DFT results

When Cs2F5Ni [P4/mmm] is calculated with r2SCAN, the net spin moment is 0.00 μB/atom.
When B2CoLa2NiRh4 [I4/mmm] is calculated with PBEsol, the net spin moment is 0.05 μB/atom.
When ScCu2O4 [I41/a] is calculated with PBEsol, the net spin moment is 0.12 μB/atom.
When Mg2Ti3 [R-3m] (biaxially strained by -1.6% in the (0001) plane) is calculated with PBEsol, the net spin moment is 0.38 μB/atom.
We ran LDA on F8MoOW [Cm] and found that its net spin moment is 0.17 μB/atom.
When Al2FeIr2PdTi2 [P-4m2] (biaxially strained by +2% in the (001) plane) is calculated with r2SCAN, the net spin moment is 0.09 μB/atom.
We ran PBEsol on Fe2SnGe [Fm-3m] (on the lattice of Fe2AlGe) and found that its net spin moment is 0.00 μB/atom.
When AgCo4Sn [F-43m] is calculated with LDA, the net spin moment is 0.92 μB/atom.
We ran HSE06 on Bi4Gd3LaY4 [C2/m] and found that its net spin moment is 2.21 μB/atom.
When Ni3N [P-6m2] is calculated with LDA, the net spin moment is 0.12 μB/atom.
When AuCo4Ni [P4/mmm] is calculated with LDA, the net spin moment is 1.17 μB/atom.
When NiPd [R-3m] is calculated with LDA, the net spin moment is 0.53 μB/atom.
When Co2P2Y [I4/mmm] is calculated with revTPSS, the net spin moment is 0.29 μB/atom.
We ran TM on F2FeO2Sr2 [I4/mmm] (-3.6% [110] uniaxial strain) and found that its net spin moment is 0.48 μB/atom.
We ran PBEsol+SOC on PdFeOTe [P4/nmm] (at 1.5 GPa) and found that its net spin moment is 0.76 μB/atom.
We ran PBEsol+SOC on VFeCoGa [F-43m] (+1.6% biaxial strain in the (001) plane) and found that its net spin moment is 0.24 μB/atom.